Simulation summary

Cd2 Hg1 Mg1 Te4 (space group Pm, no. 6) (at 6 GPa) was studied in DFT-PBEsol (remark: without LO-TO splitting), where its highest zone-center phonon frequency equals 299 cm-1.
RhAg5 (space group P4/mmm) was studied in hybrid DFT (HSE06) (remark: without LO-TO splitting), where its highest zone-center phonon frequency equals 177 cm-1.
GeF4 (space group I-43m) was studied in vdW-DF3-opt1 (remark: without LO-TO splitting), where its highest zone-center phonon frequency equals 721 cm-1.
Cd2 Mg1 Te4 Zn1 (space group Cm, no. 8) (+3% biaxial strain in the (010) plane) was studied in DFT-PBEsol (remark: without LO-TO splitting), where its highest zone-center phonon frequency equals 246 cm-1.